Calculated properties

When PdSe2 on MoSe2 is calculated with r2SCAN+rVV10 with HSE06 band edges (remark: this method failed a lab check: barrier for holes), the VBO (MoSe2 − PdSe2) is 0.328 eV.

When a PtTe2/WS2 heterobilayer is calculated with r2SCAN+rVV10 with HSE06 band edges (remark: this method failed a lab check: barrier for holes), the VBO (WS2 − PtTe2) is -1.26 eV.

We ran r2SCAN+rVV10 with HSE06 band edges on a GeBi2Te4/antimonene heterobilayer (remark: this method failed a lab check: barrier for holes) and found that its VBO (antimonene − GeBi2Te4) is 0.441 eV.

We ran r2SCAN+rVV10 with HSE06 band edges on a W0.75Mo0.25Te2/WSe2 heterobilayer (remark: this method failed a lab check: barrier for holes) and found that its VBO (WSe2 − W0.75Mo0.25Te2) is -0.382 eV.

When a PtSe2/WSi2N4 heterobilayer is calculated with r2SCAN+rVV10 with HSE06 band edges (remark: this method failed a lab check: barrier for holes), the VBO (WSi2N4 − PtSe2) is 0.126 eV.

When a Bi2Te2Se/SnS2 heterobilayer is calculated with r2SCAN+rVV10 with HSE06 band edges (remark: this method failed a lab check: barrier for holes), the VBO (SnS2 − Bi2Te2Se) is -1.64 eV.

We ran r2SCAN+rVV10 with HSE06 band edges on a PtTeS/MoS2 heterobilayer (remark: this method failed a lab check: barrier for holes) and found that its VBO (MoS2 − PtTeS) is 0.224 eV.

When a PtSTe/HfS2 heterobilayer is calculated with r2SCAN+rVV10 with HSE06 band edges (remark: unreliable, as it has next to no gap; this method failed a lab check: barrier for holes), the VBO (HfS2 − PtSTe) is -1.74 eV.

We ran r2SCAN+rVV10 with HSE06 band edges on a HfSeS/WS2 heterobilayer (remark: this method failed a lab check: barrier for holes) and found that its VBO (WS2 − HfSeS) is 0.282 eV.

When a WSSe/W0.5Mo0.5S2 heterobilayer is calculated with r2SCAN+rVV10 with HSE06 band edges (remark: this method failed a lab check: barrier for holes), the VBO (W0.5Mo0.5S2 − WSSe) is -0.794 eV.

We ran r2SCAN+rVV10 with HSE06 band edges on a ZrSSe/WSSe heterobilayer (remark: this method failed a lab check: barrier for holes) and found that its VBO (WSSe − ZrSSe) is 1.05 eV.

We ran r2SCAN+rVV10 with HSE06 band edges on a PtSeS/PtTeS heterobilayer (remark: this method failed a lab check: barrier for holes) and found that its VBO (PtTeS − PtSeS) is 0.286 eV.